Simulation summary

MgAg2SnTe3Se (space group Ama2) by r²SCAN → total energy with respect to the Cm configuration with 50% unlike-atom pairs 4.370 meV/atom
Cu2ZnSiS3Te (space group P1) by vdW-DF2 (remark: doubtful: it includes the strain energy of another functional's geometry) → total energy with respect to the Cm configuration with 50% unlike-atom pairs 8.807 meV/atom
BaMg2AsBi (space group Cm), Cm configuration, 61% heteroatomic pairs by HSE06 → total energy with respect to the Cm configuration with 50% unlike-atom pairs -9.074 meV/atom
Ag2CdSiSeTe3 (space group P1), P1 configuration, 42% heteroatomic pairs by PBEsol → total energy with respect to the Cm configuration with 50% unlike-atom pairs 2.383 meV/atom
Ti4CoNi3 (space group Cm), Cm order with 25% unlike pairs by HSE06 (remark: doubtful: it includes the strain energy of another functional's geometry) → total energy with respect to the Cm configuration with 50% unlike-atom pairs -11.17 meV/atom
Li2PbGeS3Se (space group Cmc21), Cm order with 39% unlike pairs by HSE06 → total energy with respect to the Cm configuration with 50% unlike-atom pairs 1.307 meV/atom
Sn4SeS3 (space group Pm) by LDA (remark: doubtful: it includes the strain energy of another functional's geometry) → total energy with respect to the Cm configuration with 50% unlike-atom pairs -2.679 meV/atom
Cu2ZnGeTe3Se (space group Amm2), Cm configuration, 42% heteroatomic pairs by HSE06 (remark: doubtful: it includes the strain energy of another functional's geometry) → total energy with respect to the Cm configuration with 50% unlike-atom pairs 7.890 meV/atom
Li3AsSSe3 (space group Cc) by mBEEF (remark: doubtful: it includes the strain energy of another functional's geometry) → total energy with respect to the Cm configuration with 50% unlike-atom pairs 214.4 meV/atom
Ag2CdGeSeTe3 (space group Aem2), Cm configuration, 42% heteroatomic pairs by LDA (remark: doubtful: it includes the strain energy of another functional's geometry) → total energy with respect to the Cm configuration with 50% unlike-atom pairs 1.280 meV/atom
Sn2SSe3 (space group Cm), Cm configuration, 46% heteroatomic pairs by SevenNet-l3i5+D3(BJ) (machine-learned potential) → total energy with respect to the Cm configuration with 50% unlike-atom pairs 0.610 meV/atom
In4TeSeS2 (space group P1), Cm configuration, 30% heteroatomic pairs by r2SCAN+D3(BJ) → total energy with respect to the Cm configuration with 50% unlike-atom pairs 8.214 meV/atom
Ag2HgGeSeTe3 (space group Ama2) by r²SCAN → total energy with respect to the Cm configuration with 50% unlike-atom pairs 6.503 meV/atom